Computed values

Task: estimate the r2SCAN+rVV10 result for CuNb2S6 in C2/m.
Answer: DOS at EF 0.40 per eV per atom

Task: estimate the r2SCAN result for Ti6PdGe in Pm-3.
Answer: nearest-neighbour spacing d(Ti–Ti) 2.48 angstrom, dNN(Ti–Pd) 2.81 angstrom and dNN(Ti–Ge) 2.83 angstrom

Q: What does r2SCAN+rVV10 give for RbAuNpSe3 in Cmcm, #63?
A: The average Bader volume of Rb is 27.1 Å3, the average Bader volume of Au is 23.7 Å3, the average Bader volume of Np is 19.9 Å3 and the average Bader volume of Se is 32.1 Å3.

Task: estimate the r2SCAN+rVV10 result for Ti3Se2 in I4/mmm.
Answer: R(450 nm) 38 %, R(550 nm) 38 %, R(633 nm) 43 % and R(650 nm) 42 %